First-principles data

We ran HSE06 on Cu$_{3}$NiAl$_{6}$ intermetallic (space group Amm2, no. 38) (remark: doubtful: the cell and its end members may not have kept one structure) and found that its energy of mixing from Ni2Al3 and Cu2Al3 in the I4/mmm structure is 23.57 meV/atom.

We ran r2SCAN on CuNi3Al6 (space group Amm2) (remark: doubtful: the cell and its end members may not have kept one structure) and found that its energy of mixing from Ni2Al3 and Cu2Al3 in the I4/mmm structure is 5.068 meV/atom.